Simulation summary

With RPBE//rev-vdW-DF2, we obtain for H2O on Rh(111) in the presence of preadsorbed acac (1.9 ligands/nm²) (1.57 nm² cell, acac: acetylacetonate) (remark: the same calculation in rev-vdW-DF2 missed its lab check on clean surfaces) an adsorption energy (negative if bound) of -0.19 eV.

Calculations on a Ga atom (bonded to 4 O; 3.95 Å from the defect) at interstitial H (charge -1; as H on metal; nearest metals Zn at 1.7 Å, Zn at 1.7 Å, Ga at 2.6 Å, Ga at 3.1 Å and In at 3.3 Å) in amorphous In-Ga-Zn oxide (In:Ga:Zn = 1:4:1) with r²SCAN (remark: not checked against measurements; a learned potential made the glass; usually not the lowest form at this charge; without the cell's charged background, about 0.2 eV higher per unit of positive charge; with the core hole its sign may differ) yield an initial-state Ga 1s binding-energy shift (relative to its element's mean in the defect-free film) of -0.19 eV and an initial-state Ga 1s binding-energy shift (relative to the same atom without the defect) of -0.04 eV.

Calculations on TaCl5 adsorbed on Al-terminated Al3Ta(110) precovered with 3.6 CH3CH(CH2)CH3 per nm² (1.4 nm² cell) with rev-vdW-DF2 (remark: the layer rearranges into a higher form than its reference, and a lower one may exist) yield a net Bader charge on the adsorbate of -1.81 e, a work function change on adsorption of 0.52 eV and a highest harmonic wavenumber of the adsorbate of 297 cm-1.

Calculations on an In atom (bonded to 5 O; 2.76 Å from the defect) at interstitial H (charge -1; as H on metal; nearest metals In at 1.8 Å, In at 2.1 Å, In at 2.8 Å, In at 2.9 Å and In at 3.5 Å) in amorphous In-Ga-O with In:Ga = 3:1 with LAK on r²SCAN geometries (remark: such values missed their lab check, which had only other elements; a learned potential made the glass; usually not the lowest form at this charge) yield a quadrupole coupling C_Q of ¹¹⁵In of -218 MHz.

With RPBE//r²SCAN+rVV10, we obtain for the etch step I(g) → I (on its neighbour Ge), with the surface's Ge-Ge parted (the first reaction of I• near the Ge-Ge back bond of (*Ge)GeI3; once the site has reacted with 2 HI) on Ge(111) terminated with one H per outermost Ge atom (1.25 nm² cell) (remark: not checked against measurements; its electronic state is in doubt; without the halogen atom's spin-orbit coupling) a reaction energy (from the separated reactants to the product) of -1.37 eV.

Calculations on the reaction SiCl4* → SiCl3* + Cl* on Si-terminated tetragonal WSi2(112) precovered with 7.2 N per nm² (1.24 nm² cell) with harmonic transition-state theory on RPBE//rev-vdW-DF2 (remark: the surface itself rearranges; the barrier may be too high, as the path starts above the reactants' lowest state; the saddle has no imaginary mode on a rigid slab; the layer rearranges into a higher form than its reference, and a lower one may exist) yield a log10 of the backward rate constant in s⁻¹ (300 °C, per site at unit coverages) of -12.4.

Calculations on As on Ga's site near the interface of HfO2 on GaAs(110) (1.1 Å into the GaAs from interface 2, the lower (110) face of GaAs against HfO2, at a site bonded to 3 As + 1 O) with r²SCAN (remark: one site in one model; one charge is only metastable; the same calculation in HSE06 missed its lab check) yield a transition level above valence band of GaAs (+2/+1) of -0.12 eV, a transition level above valence band of GaAs (+2/0) of -0.23 eV and a transition level above valence band of GaAs (+1/0) of -0.34 eV.

Calculations on N_i in Ga7AlAs8 (F-43m) (an ordered alloy) with r²SCAN (remark: a lower state may be missing) yield a unpaired electrons (charge +1) of 0.0, a unpaired electrons (charge 0) of 1 and a unpaired electrons (charge -1) of 0.0.

Calculations on the reaction 1/2 Cl2(g) → Cl(surface) on initially bare Co(0001), after adsorbing 19.0 Cl per nm² (0.63 nm² cell) with rev-vdW-DF2//r²SCAN+rVV10 (remark: r2SCAN+rVV10 missed its lab check; a lower structure may exist; a rebuilt layer, which a real surface needn't reach) yield a mean reaction energy (from zero up to this coverage) of -1.31 eV and a mean reaction energy (from 14.3 per nm² up to this coverage) of -0.67 eV.

Calculations on a Si dangling bond (backed by three Si) with added O near the interface of SiO2 on Si0.75Ge0.25(001) strained to Si (0.8 Å into the Si0.75Ge0.25 from interface 2) with r²SCAN (remark: one site in one model; the site was built around H, so may be tight; a lower structure may be missing; the passivant also bonds to other atoms; not checked against measurements) yield a binding energy (positive if bound) relative to a free O atom (charge -1 before and after) of 6.27 eV, a binding energy (positive if bound) relative to a free O atom (Fermi level at the VBM of Si0.75Ge0.25) of 5.83 eV, a binding energy (positive if bound) relative to a free O atom (Fermi level at mid-gap of Si0.75Ge0.25) of 6.12 eV and a binding energy (positive if bound) relative to a free O atom (Fermi level at the CBM of Si0.75Ge0.25) of 6.27 eV.

With HSE06 on r²SCAN+rVV10 geometries, we obtain for an isolated slab with 6 metal-atom layers built from bulk P42/nmc Hf0.5Zr0.5O2 in the (001) orientation (indexed on a 3.6 × 3.6 × 5.2 Å cell, Hf and Zr in alternate planes, with 2 × (O replaced by 2 F) on each face per 26 Å² cell) (remark: not checked against measurements; it may have no barrier to the lower form; only metastable; the k-mesh can miss a band edge) an electron affinity (from the bulk band edge, mean of both faces) of 3.57 eV.

With collision-limit rate theory on ωB97M-V//ωB97X-D3(BJ), we obtain for the gas-phase protolysis ScCp2Cl + HI → ScCp2I + HCl (remark: this method missed its lab check on rates; no saddle was found, and the real rate may be far lower) a log10 of an upper bound on the rate constant in cm³ molecule⁻¹ s⁻¹ (100 °C, high-pressure limit) of -10.3, a log10 of an upper bound on the rate constant in cm³ molecule⁻¹ s⁻¹ (200 °C, high-pressure limit) of -10.2, a log10 of an upper bound on the rate constant in cm³ molecule⁻¹ s⁻¹ (300 °C, high-pressure limit) of -10.1 and a log10 of an upper bound on the rate constant in cm³ molecule⁻¹ s⁻¹ (400 °C, high-pressure limit) of -10.1.